First-principles data

| compound | space group | case | functional | remark | result |
|---|---|---|---|---|---|
| Ag2P3 | C2/m | As on P's site, site 4i at 0.32 0 0.03, in the growth that favours it most | r²SCAN with HSE06 band edges | - | formation energy (E_F = E_g/2) 0.10 eV |
| Zn2TeS | Cm | Te vacancy, site 2a at 0.43 0 0.79 | DD-RSH-CAM | further charges may be stable | (2+/0) CTL above the VBM 1.19 eV; (2+/0) CTL below the CBM 1.34 eV |
| BaSnF6 | R-3 | Ni dopant on a Sn site (NiSn) | r²SCAN with HSE06 band edges | - | unpaired-electron count n_unp at a net charge of +1 1; unpaired-electron count n_unp at a net charge of 0 0.00; unpaired-electron count n_unp at a net charge of -2 2; unpaired-electron count n_unp at a net charge of -4 2 |
| Ag2PdSnF8 | P-1 | (100) facet, outermost layer Ag, subsurface F | r2SCAN | - | out-of-plane displacement of outer silver atoms (positive away from the slab centre) -0.69 Å |
| epsilon-Ag3Sn | Pmmn | (001) surface, ending in 2 Ag over AgSn | r2SCAN | - | direction-averaged surface stress (tensile positive) 0.6 N/m |
| TlAgTe | Pnma | interstitial Ag, in the growth that favours it most | r²SCAN+rVV10 with HSE06 band edges | - | E_f(q = +1, E_F = E_VBM) 0.18 eV; E_f(q = 0, E_F = E_VBM) 1.27 eV |
| ReI3 | P21/m | interstitial H (H_i) | HSE06 | - | (+/0) CTL above the VBM 0.46 eV; donor ionization energy (+/0) 0.87 eV; acceptor ionization energy (0/−) 1.10 eV; (0/−) CTL below the CBM 0.23 eV |
| TaW | C2/m | (001) facet, outermost layer half a plane of Ta, subsurface Ta and W | r2SCAN | - | direction-averaged surface stress (tensile positive) 3.0 N/m |
| Ba2Y(CO3)2F3 | Pbcn | F-on-O antisite (FO), on the 8d position, fractional coordinates 0.09, 0.48, 0.89 | r²SCAN with HSE06 band edges | further charges may be stable | ZPL position for hole capture by a center of charge -1 3.87 eV; Franck–Condon shift for hole capture at charge -1 1.79 eV; average phonon energy ⟨ħω⟩ for hole trapping at a defect of charge -1 97 meV; ΔE_b (classical, nonradiative hole capture, q = -1) 0.61 eV; emission peak energy for radiative hole capture in charge state -1 2.08 eV; emission FWHM at room temperature for hole capture in charge state -1 1.00 eV |
| monoclinic ZrO2 | P21/c | Pb dopant on a Zr site (PbZr) | HSE06 | - | (0/2−) CTL above the VBM 3.04 eV; (0/2−) CTL below the CBM 2.22 eV |
| Ca6Sn2Ge | P-62m | (10-10) surface, ending in Ca over Sn | r2SCAN | - | workfunction 2.73 eV |
| Mg3HgO4 | Cmmm | hole self-trapping | r2SCAN | - | polaron binding energy 0.34 eV; energy level above the valence band maximum 1.29 eV; strain energy of the distorted lattice 0.95 eV; barrier height for site-to-site hopping 0.21 eV |